Calculated properties

| formula | space group | method | rms atomic displacement of magnesium per Cartesian direction at 0 K [Å] | rms atomic displacement of iron per Cartesian direction at 0 K [Å] | rms atomic displacement of tellurium per Cartesian direction at 0 K [Å] | rms atomic displacement of oxygen per Cartesian direction at 0 K [Å] |
|---|---|---|---|---|---|---|
| Mg2FeTeO6 | P1 | r2SCAN+U | 0.050 | 0.042 | 0.028 | 0.053 |